Simulation summary

We ran r²SCAN on the point defect Pb_Bi in potassium bismuth oxide KBiO2 (C2/c, monoclinic) (substitution level 1/8) and found that its substitution energy is 1.25 eV.
We ran DFT-LDA on Bi substituting for Sb in Sn2Sb2Te5 (P-3m1) (1 in 8) (remark: doubtful: it includes the strain energy of another functional's geometry) and found that its substitution energy is -0.25 eV.